Computed values

formula	space group	functional	result
C<sub>12</sub>H<sub>2</sub>F<sub>8</sub>N<sub>2</sub>	P2<sub>1</sub>/c, #14	r2SCAN+rVV10	minimum carbon–hydrogen bond distance d<sub>min</sub> 1.08 Å; N–N nearest-neighbor distance 1.27 Å; minimum carbon–fluorine bond distance d<sub>min</sub> 1.33 Å; minimum carbon–nitrogen bond distance d<sub>min</sub> 1.39 Å
Cs<sub>2</sub>Co<sub>2</sub>PtSe<sub>4</sub>	Fmmm, #69	r2SCAN+rVV10	minimum cobalt–selenium bond distance d<sub>min</sub> 2.37 Å; minimum platinum–selenium bond distance d<sub>min</sub> 2.47 Å; minimum cesium–selenium bond distance d<sub>min</sub> 3.59 Å
Hf<sub>2</sub>TiNiPd<sub>3</sub>As<sub>4</sub>	Pm, #6	r²SCAN	minimum nickel–arsenic bond distance d<sub>min</sub> 2.37 Å; minimum palladium–arsenic bond distance d<sub>min</sub> 2.47 Å; minimum hafnium–arsenic bond distance d<sub>min</sub> 2.58 Å; minimum titanium–arsenic bond distance d<sub>min</sub> 2.64 Å
Ba<sub>2</sub>SiSe<sub>5</sub>	Cm, #8	r2SCAN+rVV10	minimum silicon–selenium bond distance d<sub>min</sub> 2.25 Å; Se–Se nearest-neighbor distance 2.37 Å; minimum barium–selenium bond distance d<sub>min</sub> 3.33 Å
Cu<sub>2</sub>AgZn<sub>3</sub>	P4/mmm, #123	r²SCAN	minimum copper–zinc bond distance d<sub>min</sub> 2.53 Å; minimum silver–zinc bond distance d<sub>min</sub> 2.75 Å
LaMnFeGe<sub>2</sub>	I-4m2, #119	r²SCAN	minimum iron–germanium bond distance d<sub>min</sub> 2.51 Å; minimum manganese–germanium bond distance d<sub>min</sub> 2.51 Å; minimum lanthanum–germanium bond distance d<sub>min</sub> 3.23 Å
Nb<sub>2</sub>Ru<sub>2</sub>Zn	Cmcm, #63	r²SCAN	minimum niobium–ruthenium bond distance d<sub>min</sub> 2.59 Å; minimum ruthenium–zinc bond distance d<sub>min</sub> 2.70 Å
hexagonal Tb(OH)<sub>3</sub>	-	r²SCAN	minimum oxygen–hydrogen bond distance d<sub>min</sub> 0.96 Å; minimum terbium–oxygen bond distance d<sub>min</sub> 2.42 Å